DFT results

GaNbO₄ [I-4]
functional: DFT (r2SCAN)
bulk modulus: 23 GPa

HfIr₂Sc₂ [P-3m1]
functional: DFT-PBEsol
energy of formation: -0.82 eV per atom